Computed values

Compound	Space group	Method	Remark	Result
Sc4InN5	Immm	DFT (r2SCAN)	-	harmonic average of the effective mass of holes over crystal directions 0.482 m_e
GaAl4P5	I-4m2	BLYP+D3	-	harmonic average of the effective mass of holes over crystal directions 0.323 m_e
PbSnBr4	C2/m	DFT (LDA)	doubtful	harmonic average of the effective mass of holes over crystal directions 2.023 m_e
BiSbBr6	C2	PBE+D3(BJ)	-	harmonic average of the effective mass of holes over crystal directions 2.070 m_e; polycrystalline shear modulus in the Voigt-Reuss-Hill approximation 5.64 GPa; modulus of elasticity (Hill average) 14.48 GPa; highest zone-center phonon frequency of the computed cell 179.7 cm⁻¹; BiBr3–SbBr3 mixing energy (C2/m endmembers as reference) 0.188 meV atom⁻¹
Bi2Sb4Se6Te3	C2/m	PBEsol+D3(BJ)	doubtful: the gap is so narrow that the bands may be inverted	harmonic average of the effective mass of holes over crystal directions 0.100 m_e
MgCdGe2O6	R3	RPBE	-	harmonic average of the effective mass of holes over crystal directions 2.447 m_e
portlandite (CaH2O2)	-	r²SCAN+D3(BJ)	-	harmonic average of the effective mass of holes over crystal directions 1.294 m_e
ScGa3O6	R3	WC	-	harmonic average of the effective mass of holes over crystal directions 1.961 m_e